Calculated properties

PET-OMAD-S (machine-learned potential) run on ZrAuAg2 [I-4m2] finished: lowest zone-centre optic mode frequency (negative when imaginary) = 103.3 cm^-1
LDA run on inverse perovskite Sr₃SnO, +2.4% isotropic strain within the (001) plane finished: lowest zone-centre optic mode frequency (negative when imaginary) = 75.79 cm^-1
PET-OMAD-S (machine-learned potential) run on intermetallic YZr₂Rh₃ [P4/mmm] finished: lowest zone-centre optic mode frequency (negative when imaginary) = 57.24 cm^-1
r²SCAN run on Li₂MgCdBiSb [Pmm2], strained +3.6% in shear between [001] and [100] finished: lowest zone-centre optic mode frequency (negative when imaginary) = 50.82 cm^-1
GGA-PBEsol run on Sr₂BaBN₃ [P4/mmm] (remark: doubtful: two programs disagree under PBEsol) finished: lowest zone-centre optic mode frequency (negative when imaginary) = 59.62 cm^-1
PET-OMat-S (machine-learned potential) run on intermetallic MoPdNi₄ [F4̄3m] finished: lowest zone-centre optic mode frequency (negative when imaginary) = 80.05 cm^-1
PET-OMAD-S (machine-learned potential) run on sodium scandium oxide (Na₃ScO₃) [Pm3̄m] finished: lowest zone-centre optic mode frequency (negative when imaginary) = -128.8 cm^-1
GGA-PBEsol run on Mg2Cd3S5 [R3m] finished: lowest zone-centre optic mode frequency (negative when imaginary) = 30.15 cm^-1, average high-frequency dielectric constant = 5.324, static refractive index n(0) averaged over directions = 2.307, refractive index difference ne − no = -0.026
PET-MAD-S 1.6 (machine-learned potential) run on intermetallic AgTaNbMo₃ [Cmm2] finished: lowest zone-centre optic mode frequency (negative when imaginary) = 35.92 cm^-1
GGA-PBEsol run on BaSnSeTe [Pmm2] finished: lowest zone-centre optic mode frequency (negative when imaginary) = 19.50 cm^-1
GAM run on Mg₂Cd₄SeTe₅ [P3m1] finished: lowest zone-centre optic mode frequency (negative when imaginary) = 16.98 cm^-1
r²SCAN run on Hg8SSe7 [P3m1] finished: lowest zone-centre optic mode frequency (negative when imaginary) = 12.56 cm^-1